Calculated properties

PBEsol against the same mixture relaxed again predicts that Ta₄AlC₃ in P6₃/mmc (compare: mixture) has a formation energy with respect to competing phases (PBEsol) of 0.0 meV/atom.